| Compound | Symmetry | Case | Method | Result | experiment |
|---|---|---|---|---|---|
| CoFe | Pm-3m | - | PW91 | net magnetic moment 2.19 μB/atom | saturation moment per atom = 2.35 μB (CuZn type, 0 K, ordered state) |
| Li2H2SeO5 | P21 | ε_[001] = -2.4%, uniaxial | MACE-MPA-0 (machine-learned potential) | energy relative to the unstrained cell 0.860 meV/atom; uniaxial stress, positive in tension -0.923 GPa | - |